GGA-PBEsol run on monoclinic Pb5HgTe6 (C2/m, monoclinic) finished: a-axis length = 7.769 Å, cell parameter along the b axis = 13.60 Å, length of lattice vector c = 7.828 Å
r²SCAN run on L21 NbCo2Al, bismuth substituting for cobalt, 1 out of 16 finished: a-axis length = 6.022 Å, average bond length at the dopant site (8 nearest neighbors) = 2.779 Å, ΔV_atom/V_atom = 4.708 %
r²SCAN run on delafossite CuInO2 (R-3m), Al substituting for In, 1 in 7 finished: a-axis length = 3.241 Å, length of lattice vector c = 17.26 Å, average bond length at the dopant site (6 nearest neighbors) = 1.948 Å, ΔV_atom/V_atom = -4.300 %
r²SCAN run on cubic Tl2ReCl6 (Fm-3m, cubic), oxygen substituting for chlorine, 1 out of 24 (remark: not the ground state) finished: a-axis length = 9.870 Å, average nearest-neighbor distance at the doped site = 1.668 Å, ΔV_atom/V_atom = -0.839 %
r²SCAN run on trigonal ZrOsAs (P31m, trigonal), aluminum substituting for arsenic (next to 6 Os and 3 Zr), 1 out of 9 finished: a-axis length = 6.585 Å, length of lattice vector c = 3.970 Å, average bond length at the dopant site (9 nearest neighbors) = 2.631 Å, ΔV_atom/V_atom = 0.160 %
r²SCAN run on monoclinic Sc2Cr2CSi2 (C2/m, monoclinic) finished: a-axis length = 10.29 Å, cell parameter along the b axis = 3.494 Å, length of lattice vector c = 6.698 Å
r²SCAN run on tetragonal NiAg8 (I4/mmm, tetragonal), platinum substituting for silver (next to 10 Ag and 2 Ni), 1 out of 24 finished: a-axis length = 8.575 Å, length of lattice vector c = 4.014 Å, average bond length at the dopant site (12 nearest neighbors) = 2.829 Å, ΔV_atom/V_atom = -0.577 %
HSE run on tetragonal RbNbAsO5Cl (P4/nmm, tetragonal) finished: a-axis length = 6.681 Å, length of lattice vector c = 7.903 Å, crystallographic density Dx = 3.472 g/cc, mean distance to the closest neighbouring atom = 1.964 Å, minimum nearest-neighbour distance = 1.679 Å